* bilayer of GaSe-type GaInTe2 (Te-Ga-In-Te from the bottom) in AbbA CbbC stacking, stacking order: bottom → top, anions: uppercase: r²SCAN+rVV10 distance from the top atomic plane of the lower layer to the bottom atomic plane of the upper layer 3.432 Å, interlayer shear mode frequency in the rigid-layer approximation 12.0 1/cm, LB mode frequency (rigid-layer approximation) 19.1 1/cm